Computed values

* AlRh7 (No. 225), Au_Rh center (next to 2 Al and 10 Rh), substituted fraction x = 1/28: PBEsol average DOS within approximately ±0.4 eV of the Fermi level 0.998 states/eV per atom
* Zr3Hf4N7 (No. 12), Zr_Hf⁰ center (site 2 of 2), 42-atom supercell: HSE06 average DOS within approximately ±0.4 eV of the Fermi level 0.278 states/eV per atom
* Sr2ZrAlO6 (Fm-3m), W substituting for Zr, 1 in 4: PBEsol average DOS within approximately ±0.4 eV of the Fermi level 0.352 states/eV per atom
* Ti10Si7 (P-31m), Al substituting for Si (12-fold site), 1 in 14: HSE06 average DOS within approximately ±0.4 eV of the Fermi level 0.517 states/eV per atom
* Ti2PBi (No. 194): HSE06 average DOS within approximately ±0.4 eV of the Fermi level 0.349 states/eV per atom
* AuZr4N3 (No. 194): mBEEF average DOS within approximately ±0.4 eV of the Fermi level 0.405 states/eV per atom
* Ni3Co5 (No. 119): PBEsol average DOS within approximately ±0.4 eV of the Fermi level 1.084 states/eV per atom, spin polarization P close to the Fermi level -65.28 %, largest single-site spin moment (m_max) 1.719 μB
* yttrium dicarbide (No. 12), V_C⁰ center (next to 2 C), 24-atom supercell: TM average DOS within approximately ±0.4 eV of the Fermi level 0.180 states/eV per atom
* VNbTa4N6 (No. 174), neutral vanadium-on-tantalum antisite (site 1 of 3), 36-atom supercell: SG4 average DOS within approximately ±0.4 eV of the Fermi level 0.207 states/eV per atom
* Au4GeP10 (R3m), neutral Au vacancy (4-fold site), 30-atom cell: TM average DOS within approximately ±0.4 eV of the Fermi level 0.197 states/eV per atom
* AgRhMg5 (No. 123), V_Rh⁰ center, 28-atom supercell: mBEEF average DOS within approximately ±0.4 eV of the Fermi level 0.415 states/eV per atom
* NiSrAs2 (No. 15), Ge_As center (4-fold site), substituted fraction x = 1/16: r²SCAN average DOS within approximately ±0.4 eV of the Fermi level 0.400 states/eV per atom
* AuRu2Y3 (No. 123): HISS average DOS within approximately ±0.4 eV of the Fermi level 0.393 states/eV per atom
* AuSrAs (No. 187), Hg_Au center (site 2 of 2), substituted fraction x = 1/12: r2SCAN+SOC average DOS within approximately ±0.4 eV of the Fermi level 0.149 states/eV per atom
* PdLaP (No. 194), Zn_Pd center, substituted fraction x = 1/8: HSEsol+SOC (remark: doubtful) average DOS within approximately ±0.4 eV of the Fermi level 0.380 states/eV per atom
* Ba3Mn2CoO9 (R3m): vdW-DF-C09 average DOS within approximately ±0.4 eV of the Fermi level 0.436 states/eV per atom, largest single-site spin moment (m_max) 2.383 μB
* Al3MoSc4 (No. 139): r²SCAN average DOS within approximately ±0.4 eV of the Fermi level 0.590 states/eV per atom
* BaSi2 (R-3m): BLYP average DOS within approximately ±0.4 eV of the Fermi level 0.331 states/eV per atom
* NiCr2B2 (No. 127): r2SCAN+rVV10 average DOS within approximately ±0.4 eV of the Fermi level 0.675 states/eV per atom
* Pt3Ru3MoTa (No. 187): HSE06 average DOS within approximately ±0.4 eV of the Fermi level 0.462 states/eV per atom
* PdNb5Ti2 (No. 139): r²SCAN average DOS within approximately ±0.4 eV of the Fermi level 1.370 states/eV per atom
* YVOSe2 (C2/m), Ba substituting for Y, 1 in 6: PBEsol average DOS within approximately ±0.4 eV of the Fermi level 0.552 states/eV per atom, spin polarization P close to the Fermi level 89.87 %, net magnetic moment of the simulation cell (spin only) 11.21 μB, largest single-site spin moment (m_max) 1.870 μB
* Al2Pd3Y (No. 194): r²SCAN average DOS within approximately ±0.4 eV of the Fermi level 0.393 states/eV per atom
* Ti4CoPt3Si4 (Pm), Ag substituting for Pt (site 2 of 3), 1 in 6: HSE06 average DOS within approximately ±0.4 eV of the Fermi level 0.321 states/eV per atom